We ran DFT-r2SCAN on TaNbWMo (F-43m, No. 216) (+2.25% [001] uniaxial strain, lateral dimensions fixed) and found that its DOS near E_F (about ±0.2 eV) is 0.676 states/eV per atom, its ⟨v_F⟩ is 7.062 10⁵ m/s, its total energy per atom referenced to zero strain is 9.208 meV atom⁻¹ and its σ (uniaxial, tension positive) is 7.792 GPa. We ran PBEsol+SOC on YRh2Al2 (I4/mmm, No. 139) (constrained to the YCo2Al2 lattice) and found that its DOS near E_F (about ±0.2 eV) is 0.535 states/eV per atom. We ran DFT (LDA) on Au2HgSnS2Te2 (Fmm2) (on the lattice of Ag2HgSnS2Te2) and found that its DOS near E_F (about ±0.2 eV) is 0.156 states/eV per atom. When La2Au2AlInGa4 (Pmm2) is calculated with DFT-PBEsol, the DOS near E_F (about ±0.2 eV) is 0.275 states/eV per atom, the isotropic shear modulus μ (Hill approximation) is 43.37 GPa, the Hill-averaged Young's modulus is 111.8 GPa, the ν_VRH is 0.289, the speed of sound (longitudinal, polycrystalline) is 4.099 km s⁻¹ and the transverse acoustic velocity v_T in polycrystalline form is 2.232 km s⁻¹. When Pt2Cu2Zn (R-3m, No. 166) is calculated with r²SCAN+rVV10, the DOS near E_F (about ±0.2 eV) is 0.407 states/eV per atom. We ran DFT-PBEsol on Fe2Li6CuAg (Cm, No. 8) and found that its DOS near E_F (about ±0.2 eV) is 0.492 states/eV per atom, its spin polarisation near the Fermi level is -6.10 % and its highest spin moment of any atom is 2.313 Bohr magnetons. We ran DFT-r2SCAN on Y4Ag2ZnGa (R-3m, No. 166) (+3.38% shear deformation between [1-100] and [11-20]) and found that its DOS near E_F (about ±0.2 eV) is 0.642 states/eV per atom, its total energy per atom referenced to zero strain is 2.774 meV atom⁻¹ and its stress in shear is 1.129 GPa. We ran DFT-r2SCAN on Sc5Ag4Sn (P4/mmm, No. 123) (remark: doubtful: the average over energy may be far from the value at the Fermi level itself, and can even change the other way) and found that its DOS near E_F (about ±0.2 eV) is 0.788 states/eV per atom. We ran WC on Ta4Pd (I4/m, No. 87) (pressure: 2.5 GPa) and found that its DOS near E_F (about ±0.2 eV) is 0.897 states/eV per atom. We ran DFT-r2SCAN on Mo4GeC2As (P-6m2, No. 187) and found that its DOS near E_F (about ±0.2 eV) is 0.570 states/eV per atom. We ran LAK on ScAl2Ga6 (P6/mmm, No. 191) and found that its DOS near E_F (about ±0.2 eV) is 0.381 states/eV per atom. When Fe2TlS2 (I4/mmm, No. 139) is calculated with AM05, the DOS near E_F (about ±0.2 eV) is 0.302 states/eV per atom. When SrMnSi (P4/nmm, No. 129) is calculated with DFT-PBEsol, the DOS near E_F (about ±0.2 eV) is 0.699 states/eV per atom, the spin polarisation near the Fermi level is -20.55 %, the isotropic shear modulus μ (Hill approximation) is 24.30 GPa, the Hill-averaged Young's modulus is 58.86 GPa, the elastic stiffness coefficient c11 is 84.91 GPa and the elastic stiffness coefficient c12 is 30.15 GPa. When Pt4Cd3Al (I4/mmm, No. 139) is calculated with WC, the DOS near E_F (about ±0.2 eV) is 0.225 states/eV per atom. When SrMg2Ag4 (I4/mmm, No. 139) (uniaxial [110] strain of +1%) is calculated with DFT-PBEsol (remark: doubtful), the DOS near E_F (about ±0.2 eV) is 0.337 states/eV per atom. We ran vdW-DF-cx on Fe2RhCo2NiGa2 (P-4m2, No. 115) and found that its DOS near E_F (about ±0.2 eV) is 0.811 states/eV per atom, its spin polarisation near the Fermi level is -46.18 % and its highest spin moment of any atom is 2.884 Bohr magnetons. When MoB (I41/amd) (+3% uniaxial strain along [001], other dimensions held) is calculated with HSEsol, the DOS near E_F (about ±0.2 eV) is 0.268 states/eV per atom, the total energy per atom referenced to zero strain is 16.75 meV atom⁻¹ and the σ (uniaxial, tension positive) is 17.21 GPa. When CoPt2Ge4 (C2/m, No. 12) is calculated with optPBE-vdW, the DOS near E_F (about ±0.2 eV) is 0.341 states/eV per atom. When Sc2Ga3 (Immm) (+1% biaxial strain in the (100) plane) is calculated with DFT-PBEsol, the DOS near E_F (about ±0.2 eV) is 0.731 states/eV per atom. When V3Nb3Ge2Si (P-62m) is calculated with DFT (LDA), the DOS near E_F (about ±0.2 eV) is 1.232 states/eV per atom, the spin polarisation near the Fermi level is -5.96 % and the highest spin moment of any atom is 0.189 Bohr magnetons. When Sc4CSb2 (I4/mmm, No. 139) is calculated with DFT (LDA), the DOS near E_F (about ±0.2 eV) is 0.875 states/eV per atom. We ran DFT-PBEsol on Ta5Sn2C3 (R-3m, No. 166) and found that its DOS near E_F (about ±0.2 eV) is 0.455 states/eV per atom. When HfPtIn (P-62m, No. 189) is calculated with v2-sregTM, the DOS near E_F (about ±0.2 eV) is 0.279 states/eV per atom. We ran DFT-HSE06 on Ti5WMn4 (P4/mmm, No. 123) (pressure: 4 GPa) and found that its DOS near E_F (about ±0.2 eV) is 0.644 states/eV per atom. We ran DFT-PBEsol on Y4Zn3Ga (R-3m, No. 166) (pressure: 1 GPa) and found that its DOS near E_F (about ±0.2 eV) is 0.952 states/eV per atom. When In3AlN3P (P3m1, No. 156) is calculated with DFT-r2SCAN, the DOS near E_F (about ±0.2 eV) is 0.076 states/eV per atom. When UAuCu4 (F-43m, No. 216) (+2.4% [001] uniaxial strain, lateral dimensions fixed) is calculated with DFT-PBEsol (remark: not the ground state), the DOS near E_F (about ±0.2 eV) is 1.841 states/eV per atom, the spin polarisation near the Fermi level is 78.49 %, the total energy per atom referenced to zero strain is 4.274 meV atom⁻¹ and the σ (uniaxial, tension positive) is 4.331 GPa. When AuAg (P21/m, No. 11) is calculated with DFT (LDA), the DOS near E_F (about ±0.2 eV) is 0.261 states/eV per atom and the ⟨v_F⟩ is 11.56 10⁵ m/s. When Cu2HgSiSeTe3 (Cm, No. 8) (+3% isotropic strain within the (100) plane) is calculated with DFT-PBEsol, the DOS near E_F (about ±0.2 eV) is 0.037 states/eV per atom, the total energy per atom referenced to zero strain is 15.79 meV atom⁻¹ and the mean in-plane normal stress in the tension-positive convention is 3.163 GPa. When La2Cu2AlGa5 (Amm2, No. 38) (+2.4% [001] uniaxial strain, lateral dimensions fixed) is calculated with DFT-HSE06, the DOS near E_F (about ±0.2 eV) is 0.276 states/eV per atom, the total energy per atom referenced to zero strain is 4.000 meV atom⁻¹ and the σ (uniaxial, tension positive) is 2.616 GPa. We ran LAK on Ta2NbVC3 (Cm) and found that its DOS near E_F (about ±0.2 eV) is 0.415 states/eV per atom. We ran AM05 on SnSi4CGe4 (I-4m2) (+6.75% shear strain between [110] and [001]) and found that its DOS near E_F (about ±0.2 eV) is 0.170 states/eV per atom.